amorphous In-Ga-Zn-O (In:Ga:Zn = 3:1:2), In atom (with a share of the trapped electrons; neighbours O at 2.14, 2.15, 2.19, 2.25 and 2.41 Å; nearest metal In at 2.85 Å; 1.7 Å from the defect) at an O vacancy (charge 0; the missing O was bonded to 2 In, 1 Ga and 1 Zn; nearest metals In at 1.5 Å, In at 1.7 Å, Ga at 2.3 Å, Zn at 2.9 Å and Ga at 3.4 Å)
functional: DFT (r2SCAN)
remark: a learned potential made the glass; includes a lasting rearrangement of the glass
gain of s electrons in the atom's sphere (relative to the same atom without the defect): 0.07

1T-HfS₂ in P3̄m1, Sn on the Hf site
functional: r2SCAN+rVV10
distance from the Sn atom to its nearest neighbour, S (charge 0): 2.56 Å
displacement of the Sn atom from the lattice site (charge 0): 0.01 Å
distance from the Sn atom to its nearest neighbour, S (charge -1): 2.59 Å
displacement of the Sn atom from the lattice site (charge -1): 0.00 Å
distance from the Sn atom to its nearest neighbour, S (charge -2): 2.61 Å
displacement of the Sn atom from the lattice site (charge -2): 0.03 Å